First-principles data

- bare amorphous InGaZnO4, surface Zn atom (bonded to 4 O; 1.7 Å below the adsorbate-free surface's top heavy atom) beside reacted ZnEt2 (split into C2H5Zn (on O) and C2H5 (on In)), coverage 0.86 per nm²: r2SCAN ΔSCF on r2SCAN+rVV10 geometries (remark: its lab check passed, but had no case like this; one small patch, and a learned potential made the glass; its calibration, in a metal, may not carry over; other products may be lower) Zn 2p3/2 core-electron binding energy (CEBE) from the adsorbate-free substrate's vacuum level on a scale anchored to one measured line 1027.52 eV
- fluorinated wurtzite ZnO(0001), with 5.6 bridging F per nm², surface Zn atom (bonded to 3 O and 2 F; 1.1 Å below the surface's top heavy atom; one of 6 alike): HSE06 ΔSCF on r2SCAN+rVV10 geometries (remark: its lab check passed, but had no case like this; the slab has an unscreened polarization field; its calibration, in a metal, may not carry over) Zn 2p3/2 binding energy (referenced to the vacuum level, calibrated to one measured line) 1027.36 eV